Simulation summary

- orthorhombic Ga₂InAsTe₂Se (Pmm2, orthorhombic): r2SCAN+rVV10 mass per unit volume 5.41 g/cc, cohesive energy 3.21 eV/atom
- trigonal Ga₂Zr₄NaN₂ (P3m1, trigonal): r2SCAN+rVV10 mass per unit volume 5.83 g/cc, E_hull (compound itself excluded from the hull) 127 meV per atom, cohesive energy 5.63 eV/atom, electronic DOS g(E_F) 0.35 per eV per atom
- cubic Na₂KSbSe₃ (P2₁3, cubic): r2SCAN+rVV10 mass per unit volume 3.80 g/cc, E_hull (compound itself excluded from the hull) -17 meV per atom, cohesive energy 3.06 eV/atom
- orthorhombic LiGeSi₃As₄ (Pbam, orthorhombic): r2SCAN+rVV10 mass per unit volume 3.76 g/cc, E_hull (compound itself excluded from the hull) 26 meV per atom, cohesive energy 3.79 eV/atom
- tetragonal ZrMgN₂ (I4₁/amd, tetragonal): DFT (r2SCAN) mass per unit volume 5.21 g/cc, E_hull (compound itself excluded from the hull) -112 meV per atom, cohesive energy 5.85 eV/atom
- orthorhombic AlBeTlO₄ (Pnma, orthorhombic): DFT (r2SCAN) mass per unit volume 6.96 g/cc, E_hull (compound itself excluded from the hull) 33 meV per atom, cohesive energy 5.25 eV/atom
- cubic ZnMg₃Te₄ (P4̄3m, cubic): DFT (r2SCAN) mass per unit volume 4.15 g/cc, E_hull (compound itself excluded from the hull) 15 meV per atom, cohesive energy 2.88 eV/atom
- tetragonal ZnBi₂O₄ (P4₂/mbc, tetragonal): r2SCAN+rVV10 mass per unit volume 8.22 g/cc, cohesive energy 3.98 eV/atom
- hexagonal Zr₂LuAs₃ (P6₃/mmc, hexagonal): DFT (r2SCAN) mass per unit volume 7.60 g/cc, E_hull (compound itself excluded from the hull) 30 meV per atom, cohesive energy 5.47 eV/atom, electronic DOS g(E_F) 0.35 per eV per atom
- monoclinic AlSrLiN₂ (P2₁/c, monoclinic): DFT (r2SCAN) mass per unit volume 3.90 g/cc, E_hull (compound itself excluded from the hull) 41 meV per atom, cohesive energy 4.39 eV/atom
- orthorhombic MnYNaO₄ (Pbcm, orthorhombic): DFT (r2SCAN) mass per unit volume 4.69 g/cc, E_hull (compound itself excluded from the hull) 52 meV per atom, cohesive energy 5.48 eV/atom
- trigonal Ti₄Tl₂O₉ (P3̄c1, trigonal): r2SCAN+rVV10 mass per unit volume 5.82 g/cc, cohesive energy 6.17 eV/atom
- orthorhombic BiSbSe₂S₂ (Cmc2₁, orthorhombic): vdW-DF-cx mass per unit volume 6.06 g/cc
- tetragonal PtNiTa (I4mm, tetragonal): DFT (r2SCAN) mass per unit volume 16.48 g/cc, E_hull (compound itself excluded from the hull) 3 meV per atom, cohesive energy 6.68 eV/atom, electronic DOS g(E_F) 0.41 per eV per atom
- tetragonal BiAsO₄ (I4₁/a, tetragonal): r2SCAN+rVV10 mass per unit volume 7.68 g/cc, E_hull (compound itself excluded from the hull) -147 meV per atom, cohesive energy 4.33 eV/atom; vs observed: density = 7.64 g/cm³ (tetrarooseveltite, scheelite type, from X-ray cell)
- tetragonal ReZnSiO₂N₂ (P4̄m2, tetragonal): DFT (r2SCAN) mass per unit volume 8.07 g/cc, E_hull (compound itself excluded from the hull) 188 meV per atom, cohesive energy 5.34 eV/atom
- tetragonal VNa₂CsS₄ (I4̄2m, tetragonal): DFT (r2SCAN) mass per unit volume 2.63 g/cc, E_hull (compound itself excluded from the hull) 41 meV per atom, cohesive energy 3.69 eV/atom
- cubic Tc₉Ta₃Ti₄ (Pm3̄m, cubic), NM calculation: DFT (r2SCAN) mass per unit volume 11.07 g/cc, cohesive energy 6.72 eV/atom, electronic DOS g(E_F) 0.565 per eV per atom
- CuMg4O5 (C2/m): r2SCAN+U mass per unit volume 4.27 g/cc, E_hull (compound itself excluded from the hull) 33 meV per atom
- tetragonal AlGa₅Ta₂ (P4̄m2, tetragonal): r2SCAN+rVV10 mass per unit volume 9.94 g/cc, E_hull (compound itself excluded from the hull) -1 meV per atom, cohesive energy 4.71 eV/atom, electronic DOS g(E_F) 0.15 per eV per atom
- defect chalcopyrite In₂ZnSe₄: r2SCAN+rVV10 mass per unit volume 5.40 g/cc, E_hull (compound itself excluded from the hull) -20 meV per atom, cohesive energy 3.26 eV/atom; vs observed: density = 5.44 g/cm³ (defect chalcopyrite)
- K6Ir2O9 (Cmcm): DFT (r2SCAN) mass per unit volume 4.22 g/cc, E_hull (compound itself excluded from the hull) 15 meV per atom, cohesive energy 3.98 eV/atom
- orthorhombic MnCr₂C₂ (Cmcm, orthorhombic): DFT (r2SCAN) mass per unit volume 6.69 g/cc, E_hull (compound itself excluded from the hull) 68 meV per atom, cohesive energy 5.04 eV/atom, electronic DOS g(E_F) 0.56 per eV per atom
- orthorhombic PaLaO₄ (Pbcm, orthorhombic): DFT (r2SCAN) mass per unit volume 7.88 g/cc, E_hull (compound itself excluded from the hull) 174 meV per atom, cohesive energy 7.40 eV/atom